Compound; Symmetry; Method; Result
Sr2MgPd4Sb3; P-4m2, tetragonal; r²SCAN; elastic constant (C44) 14.2 GPa
VNiRhPd; I-4m2, tetragonal; r2SCAN+SOC; "orbital moments (spins along c, Ni) 0.051 μB; orbital moments (spins along c, Rh) 0.036 μB; orbital moments (spins along c, Pd) 0.015 μB"